{"compound": "Cs8Mg3Te16Zn9", "space_group": "No. 3", "system": "gap: HSE06, wavelength: 248, period: 100, width: 30, height: 150", "method": "Meep, on r²SCAN with the gap of HSE06", "wire-grid extinction ratio at 248 nm [dB]": 57.1, "wire-grid transmittance at 248 nm [%]": 40}
{"compound": "CrMoNi2O8 (001) surface", "space_group": "No. 38", "method": "r²SCAN", "surface energy [J/m2]": 0.8}
{"compound": "MnN2Sn", "space_group": "No. 33", "method": "HSE", "calculated band gap [eV]": 1.3}
{"compound": "Dy6HfMgS14Sc2", "space_group": "No. 6", "method": "r²SCAN+rVV10", "spin polarisation of the current, negative for the minority spin [%]": 0.00, "root-mean-square Fermi velocity [10⁵ m/s]": 3.57, "lowest plasma frequency of any direction [eV]": 0.46, "resistivity times mean free path [10⁻¹⁶ Ω m²]": 67.4, "resistivity times mean free path, along the best axis [10⁻¹⁶ Ω m²]": 25.5, "resistivity times mean free path, along the worst axis [10⁻¹⁶ Ω m²]": 522.4}
{"compound": "ZnB2O4", "space_group": "I-4", "system": "(301) surface", "method": "r²SCAN", "surface energy [J/m2]": 1.3}
{"compound": "Zr6NbN7", "space_group": "R-3", "method": "GGA-PBEsol", "net magnetic moment [μB/atom]": 0.0}
{"compound": "ilmenite CdSnO3", "space_group": "R-3", "system": "wavelength: 355, thickness: 2000, diameter: 80, bias: 5, gap: HSE06, bands: semilocal, shift: -0.7", "method": "AMSET (on r²SCAN's bands)", "remark": "with an input set by hand", "mobility of electrons in the photodiode [cm²/(V s)]": 241.2, "mobility of holes in the photodiode [cm²/(V s)]": 5.2}
{"compound": "Al2InSb3", "space_group": "No. 9", "method": "r²SCAN's bands fitted to HSE06's (with spin-orbit coupling)", "band gap of the bands used, in HSE06 with spin-orbit coupling [eV]": 1.39}